Simulation summary

Compound & Space group & System & Theory & Remark & Result \\
\hline
Ti3N & R-3c & - & PET-MAD-S 1.6 (machine-learned potential) & - & energy of formation -1.09 eV/atom \\
VTiNb2S2O6 & Amm2 & - & r2SCAN meta-GGA & - & density 4.797 g/cm³; mean distance to the nearest neighbour 2.044 Å; lattice constant a 6.111 Å; lattice constant b 6.495 Å; lattice constant c 7.756 Å; mean distance from O to its 3 nearest neighbours 2.032 Å \\
GaInYLa & - & (110) surface slab, ≈8 Å thick, In → Tl substitution at the outermost In sites & HISS+SOC & - & density of states within about 0.2 eV of the Fermi level 0.683 states/eV per atom \\
VNbS5 & P2_1/m & ultrathin sheet, layer number N = 1 & rVV10 & - & energy of formation -0.90 eV/atom \\
La7Mg & Fm-3m & - & r²SCAN+SOC & - & density of states within about 0.4 eV of the Fermi level 1.267 states/eV per atom \\
AlZnVTi3C2 & Cm & - & DFT (PBEsol) & - & energy of formation -0.64 eV/atom \\
MgNiSi & Pnma & (010) surface, 9.9 Å film & HSE12s & - & density of states within about 0.2 eV of the Fermi level 0.334 states/eV per atom \\
CrWTa4 & P4/mmm & neutral Cr-site vacancy, periodic cell with 24 atoms & HSE06 hybrid DFT & - & density of states within about 0.4 eV of the Fermi level 0.787 states/eV per atom \\
MgCa3SO3 & Amm2 & - & mTASK & doubtful & mean electron mass 0.60 m_e \\
In2BaTe4 & P4/nbm & neutral Te-site vacancy, periodic cell with 28 atoms & HSE06 hybrid DFT & - & calculated widest gap near the Fermi level 1.400 eV; calculated gap between filled and empty levels 1.400 eV \\
Pb2LuSbO6 & C2/m & neutral interstitial H atom, periodic cell with 30 atoms & r2SCAN meta-GGA & doubtful: the cell's symmetry or starting geometry may have kept it from a lower structure & net spin moment of the cell 1 μB; largest spin moment on one atom 0.496 μB \\
Pd4La2P3 & I-4m2 & (100) face, thickness t = 4.2 Å & HSE06 hybrid DFT & - & work function 3.83 eV \\